Simulation summary

| compound | space group | system | functional | remark | surface energy [J/m²] |
|---|---|---|---|---|---|
| SrNiO3 | Pnma | (001) surface, no spin | DFT-r2SCAN | - | 0.77 |
| CoAl3 | C2/m | (010) surface, no spin | DFT-r2SCAN | - | 1.68 |
| Zr3Al | Pm-3n | (1 0 0) face | DFT-r2SCAN | - | 1.75 |
| Co19Si8B4 | C2 | (1 0 0) face | DFT-r2SCAN | - | 2.55 |
| VFeRuAl | P4/nmm | (1 0 3) face | DFT-r2SCAN | - | 2.62 |
| TaO | Pm-3m | (310) surface | DFT-PBEsol | - | 2.16 |
| In2GaAlSb4 | I-4 | (102) surface | DFT-r2SCAN | - | 0.52 |
| PmCd2F7 | P63/mmc | (20-21) surface | r2SCAN+rVV10 | - | 0.78 |
| CaTbAlTe4 | Pnma | (1 2 1) face | r2SCAN+rVV10 | perhaps lowered by a distortion | 0.63 |
| Y2Mg2NiCuBi4 | R3m | (01-12) face, spin polarisation off | r2SCAN+rVV10 | - | 0.96 |
| AlIr2O6 | P2_1/c | (0 1 1) face | DFT-r2SCAN | - | 1.91 |
| Ba3Ti2O7 | I4/mmm | (0 0 1) face | DFT-r2SCAN | - | 0.40 |
| InAl3P4 | P-43m | (210) surface | DFT-r2SCAN | - | 1.17 |
| Ba2GaTaO6 | P-3m1 | (10-10) face | DFT-r2SCAN | - | 1.28 |
| Sc3Zr2Bi3 | P6_3/mcm | (10-12) face | r2SCAN+rVV10 | - | 1.29 |
| TiTaFeCoAs2 | Pmm2 | (0 3 1) face, spin polarisation off | DFT-r2SCAN | may be polar | 2.19 |